Simulation summary

According to RPBE//rev-vdW-DF2, Ru(0001) with adsorbed CF3C(O)2CHC(CF3)O (remark: the same calculation in rev-vdW-DF2 missed its lab check) has a formation energy relative to H2O(g), CH4(g), HF(g) and H2(g) of 12.11 eV.